Calculated properties

| formula | symmetry | system | functional | remark | formation enthalpy [eV] |
|---|---|---|---|---|---|
| hexagonal Ca₄Mg₃H₁₄ | P6̄2m, No. 189 | neutral vacancy on the hydrogen sublattice (12-fold site), 63-atom host supercell, chemical potentials taken from the elemental phases | hybrid DFT (HSE06) | doubtful: it includes the strain energy of another functional's geometry | 1.3 |